Q: What does optB86b-vdW give for L11 NiCu(11-20) (7.4 Å thick film) (remark: doubtful)?
A: The net magnetic moment is 0.19 μB per atom.

Q: What does r2SCAN give for Fe<sub>3</sub>CoPdNi intermetallic (space group #38)?
A: The net magnetic moment is 1.87 μB per atom.

Task: estimate the PBEsol result for the (11-20) surface plane of RhCo intermetallic (space group #187) (6.6 Å thick film).
Answer: net magnetic moment 1.37 μB per atom

Task: estimate the r2SCAN result for Sr2LaRuO6 (space group R-3).
Answer: net magnetic moment 0.30 μB per atom

Task: estimate the LDA result for CrZnTe2(11-20) surface (space group R-3m) (7.9 Å thick) (remark: not the ground state).
Answer: net magnetic moment 0.94 μB per atom

Q: What does PBEsol give for a (110)-cut slab of PdNi intermetallic (film thickness ~9 Å, {100}-oriented with respect to the parent cubic axes, Pt in place of the outermost Pd)?
A: The net magnetic moment is 0.56 μB per atom.

Q: What does r2SCAN+rVV10 give for a freestanding sheet of vanadium molybdenum oxide (VMoO<sub>5</sub>) (space group #85) (1 ML)?
A: The net magnetic moment is 0.14 μB per atom.

Q: What does vdW-DF-C09 give for the (110) surface plane of CoAgAl<sub>2</sub> intermetallic (space group #123) (4.0 Å thick film)?
A: The net magnetic moment is 0.05 μB per atom.